When La2GaP in Cmcm is calculated with r2SCAN+rVV10, the interband ε2 (3 eV) is 9.0 and the interband ε2 (5 eV) is 8.4.
We ran r²SCAN on Y6In2ON in Fm-3m and found that its interband ε2 (3 eV) is 8.9 and its interband ε2 (5 eV) is 6.5.
When Ce2IrIn8 in P4/mmm is calculated with r²SCAN, the interband ε2 (0.5 eV) is 67, the interband ε2 (0.75 eV) is 46, the interband ε2 (1 eV) is 42, the interband ε2 (1.25 eV) is 36, the interband ε2 (1.5 eV) is 29 and the interband ε2 (2 eV) is 21.
We ran r²SCAN on Fe3N in C2221 and found that its interband ε2 (0.5 eV) is 52, its interband ε2 (0.75 eV) is 44, its interband ε2 (1 eV) is 34, its interband ε2 (1.25 eV) is 32, its interband ε2 (1.5 eV) is 29 and its interband ε2 (2 eV) is 24.
We ran r²SCAN on ScRh2In in Fm-3m and found that its interband ε2 (0.5 eV) is 43, its interband ε2 (0.75 eV) is 44, its interband ε2 (1 eV) is 40, its interband ε2 (1.25 eV) is 33, its interband ε2 (1.5 eV) is 30 and its interband ε2 (2 eV) is 12.
We ran r²SCAN on Ca3Ir2As4 in C2/m and found that its interband ε2 (0.5 eV) is 36, its interband ε2 (0.75 eV) is 28, its interband ε2 (1 eV) is 26, its interband ε2 (1.25 eV) is 20, its interband ε2 (1.5 eV) is 16 and its interband ε2 (2 eV) is 12.
We ran r²SCAN on CaAgSi2 in Pnma and found that its interband ε2 (0.5 eV) is 19, its interband ε2 (0.75 eV) is 26, its interband ε2 (1 eV) is 15, its interband ε2 (1.25 eV) is 13, its interband ε2 (1.5 eV) is 14 and its interband ε2 (2 eV) is 13.
When SrNiIrAs2 in I-4m2 is calculated with r²SCAN, the interband ε2 (3 eV) is 8.0 and the interband ε2 (5 eV) is 6.7.
When Ba2Au3GaAl4 in P-4m2 is calculated with r²SCAN, the interband ε2 (0.5 eV) is 63, the interband ε2 (0.75 eV) is 39, the interband ε2 (1 eV) is 30, the interband ε2 (1.25 eV) is 23, the interband ε2 (1.5 eV) is 29 and the interband ε2 (2 eV) is 16.
We ran r²SCAN on Ca2NiZn4Ga3 in P-4m2 and found that its interband ε2 (3 eV) is 9.6 and its interband ε2 (5 eV) is 6.7.
We ran r²SCAN on Pd3Au2Sn in Cmmm and found that its interband ε2 (3 eV) is 9.5 and its interband ε2 (5 eV) is 6.2.
When LaBiSb in Cmce is calculated with r2SCAN+rVV10, the interband ε2 (3 eV) is 15 and the interband ε2 (5 eV) is 8.9.
When Y4AuZn3 in P4/mmm is calculated with r²SCAN, the interband ε2 (3 eV) is 12 and the interband ε2 (5 eV) is 4.9.
When Pd3Se4 in R-3m is calculated with r2SCAN+rVV10, the interband ε2 (0.5 eV) is 49, the interband ε2 (0.75 eV) is 52, the interband ε2 (1 eV) is 53, the interband ε2 (1.25 eV) is 55, the interband ε2 (1.5 eV) is 37 and the interband ε2 (2 eV) is 20.
When CaPd2GeSi in P4/nmm is calculated with r²SCAN, the interband ε2 (3 eV) is 3.7 and the interband ε2 (5 eV) is 6.9.
We ran r²SCAN on Y3Mg3Ag2Al in P-62m and found that its interband ε2 (3 eV) is 7.5 and its interband ε2 (5 eV) is 6.1.
We ran r²SCAN on Sc4RhCu3 in Pmmm and found that its interband ε2 (0.5 eV) is 61, its interband ε2 (0.75 eV) is 24, its interband ε2 (1 eV) is 14, its interband ε2 (1.25 eV) is 9.6, its interband ε2 (1.5 eV) is 10 and its interband ε2 (2 eV) is 7.6.
When Sc4MgCu3 in Pmmm is calculated with r²SCAN, the interband ε2 (0.5 eV) is 80, the interband ε2 (0.75 eV) is 36, the interband ε2 (1 eV) is 19, the interband ε2 (1.25 eV) is 13, the interband ε2 (1.5 eV) is 11 and the interband ε2 (2 eV) is 11.
When MgRh4Si6 in I-42m is calculated with r²SCAN, the interband ε2 (0.5 eV) is 15, the interband ε2 (0.75 eV) is 24, the interband ε2 (1 eV) is 19, the interband ε2 (1.25 eV) is 15, the interband ε2 (1.5 eV) is 12 and the interband ε2 (2 eV) is 12.
We ran r²SCAN on ErRh3B2 in P6/mmm and found that its interband ε2 (0.5 eV) is 48, its interband ε2 (0.75 eV) is 37, its interband ε2 (1 eV) is 28, its interband ε2 (1.25 eV) is 25, its interband ε2 (1.5 eV) is 25 and its interband ε2 (2 eV) is 15.
We ran r2SCAN+rVV10 on Sr2LaIn2Sb4 in C2/m and found that its interband ε2 (0.5 eV) is 9.5, its interband ε2 (0.75 eV) is 15, its interband ε2 (1 eV) is 13, its interband ε2 (1.25 eV) is 13, its interband ε2 (1.5 eV) is 11 and its interband ε2 (2 eV) is 13.
We ran r²SCAN on Cu12ZnGe3 in P4/mmm and found that its interband ε2 (0.5 eV) is 89, its interband ε2 (0.75 eV) is 56, its interband ε2 (1 eV) is 45, its interband ε2 (1.25 eV) is 23, its interband ε2 (1.5 eV) is 12 and its interband ε2 (2 eV) is 5.7.
When YWN2 in Pnma is calculated with r²SCAN, the interband ε2 (3 eV) is 11 and the interband ε2 (5 eV) is 6.6.
When TaRu in Cmmm is calculated with r²SCAN, the interband ε2 (3 eV) is 26 and the interband ε2 (5 eV) is 15.